Within transition-state theory on HSE06-D3(BJ)//r2SCAN+rVV10 with a CCSD(T) cluster correction, the reaction Si2H6(g) → SiH3* + SiH3* (dissociative adsorption) at two bonded surface atoms (bare Ge and bare Ge) on hydrogen-passivated silicon (110) surface outside the reaction site (1.25 nm² cell) (remark: r2SCAN+rVV10 missed its lab check on barriers) is found to have a base-10 logarithm of the rate constant (s⁻¹) at 800 °C, with the adsorbed state as the initial state of 7.6 and a base-10 logarithm of the rate constant (s⁻¹) at 1000 °C, with the adsorbed state as the initial state of 8.2.

Within r2SCAN+rVV10, Nd-doped layered hexagonal GaN (4.17% of cation sites, layers held flat) (stress-free, one quasi-random Ga46Nd2N48 cell) (remark: not checked against measurements) is found to have an E − E_wz of 464.8 meV per formula unit.